First-principles data

According to r2SCAN, the (111) surface of TmNiC2 in Amm2 (ending in Ni over Tm) has a vacuum work function of 3.35 eV.